We ran PBEsol on a (10-10)-oriented slab of La3CoAl3Si2 (approximately 12 Å thick, indexed in the ordered unit cell, with Lu on the outermost La sites) and found that its workfunction is 3.55 eV.
We ran PET-OMat-S (machine-learned potential) on Cs2TlAs (P21/m, monoclinic) and found that its Hill shear modulus is 5.42 GPa, its VRH-averaged elastic modulus E is 13.42 GPa, its Poisson's ratio (Voigt–Reuss–Hill average) is 0.237, its longitudinal acoustic velocity (polycrystalline average) is 1.761 km s⁻¹, its aggregate shear-wave velocity V_S is 1.033 km s⁻¹ and its Debye temperature Θ_D from the average sound velocity is 96.19 K.
When the (001) surface of Y2Te3 (Fddd) (12.9 Å film) is calculated with AM05, the conduction band minimum below the vacuum level is 3.74 eV.
When Rh substituting for Cd in chalcopyrite CdGeP2 (I-42d) (1 in 8) is calculated with HSE06 (remark: doubtful: it includes the strain energy of another functional's geometry), the substitution energy is 0.34 eV.
We ran HSEsol+SOC on Sb substituting for As (site 2 of 2) in La8As5P (I-4) (10% Sb) and found that its electronic density of states near the Fermi level (within about 0.4 eV) is 0.668 states/eV per atom.
When Sr8BiSb3O2 (Amm2, orthorhombic) is calculated with MACE-MPA-0 (machine-learned potential), the E_form is -1.59 eV per atom.
We ran PBEsol on an As substitutional on Te (As_{Te}) in Ag3VTe4 (P-43m, cubic) (1 in every 16 substituted) (remark: doubtful) and found that its substitution energy is 0.76 eV.
When Ir3PtAl4(110) (P4/mmm, tetragonal) (10.3 Å slab) is calculated with MS-PBEl, the electronic density of states near the Fermi level (within about 0.2 eV) is 0.457 states/eV per atom.
When VAu(010) (P21/m, monoclinic) (6.9 Å slab) is calculated with r2SCAN, the workfunction is 4.18 eV.
We ran r2SCAN on a Pb substitutional on Mg (Pb_{Mg}) in pyrite-type MgO2 (1 in every 16 substituted) and found that its substitution energy is 5.39 eV.
We ran r2SCAN+rVV10 on a neutral F vacancy (4-fold site) in FeAg3F7 (Cmmm) (33-atom cell) (remark: not the ground state; doubtful: the average over energy may be far from the value at the Fermi level itself, and can even change the other way) and found that its electronic density of states near the Fermi level (within about 0.4 eV) is 0.318 states/eV per atom and its spin polarization P close to the Fermi level is 40.09 %.
We ran r2SCAN on Cd4ZnSeTe4 (I-4m2, tetragonal) and found that its a-axis lattice constant is 4.508 Å and its c-axis length is 32.01 Å.